Simulation summary

Crystal; Space group; Theory; Remark; Result
orthorhombic Pb3SnS2Se2; Cmmm; rev-vdW-DF2; -; lowest q = 0 optical phonon frequency ν_opt (minus sign if imaginary) -67.10 cm-1
BaLaTe2; C2/m; PET-OMAD-S (machine-learned potential); -; V/N 36.4 Å³ per atom
ScNiRh2B2; Cccm; PET-OMat-S (machine-learned potential); -; Debye temperature (elastic) 538.0 K
La3SnO2; Fmmm; r²SCAN; -; V/N 23.8 Å³ per atom
tetragonal CrAl3; I4/mmm; HSE06; "not the ground state; doubtful; without LO-TO splitting"; highest optical phonon frequency at Γ 328 cm-1
tetragonal Ba2Ca4HfO8; I4/mmm; HLE17; -; calculated VBM–CBM gap 3.96 eV
monoclinic Mg2Cd3SeS4; Cm; SCAN+rVV10; doubtful: it includes the strain energy of another functional's geometry; enthalpy of formation -1.10 eV per atom
ZnNi2In; P4/mmm; HSE06; -; "average DOS within approximately ±0.2 eV of the Fermi level 0.451 states/eV per atom; ⟨v_F⟩ 6.033 10⁵ m/s; isotropic shear modulus μ (Hill approximation) 35.40 GPa; E_Hill 97.88 GPa; Poisson's ratio (Voigt–Reuss–Hill average) 0.382; longitudinal sound velocity v_l (polycrystalline) 4.517 km s⁻¹"
tetragonal Ta4Cr; I4/m; PBEsol; -; V/N 16.4 Å³ per atom
monoclinic Be4TeS3; Pm; LDA; -; hole effective mass m_h* harmonically averaged over directions 0.370 m_e
Sc4HfTiIn6; I4/mmm; PBEsol; doubtful: two programs disagree under PBEsol; "average DOS within approximately ±0.4 eV of the Fermi level 0.766 states/eV per atom; largest on-site spin moment 0.367 μB"
TaAgPtZn; I-4m2; PET-OMat-S (machine-learned potential); -; enthalpy of formation -0.16 eV per atom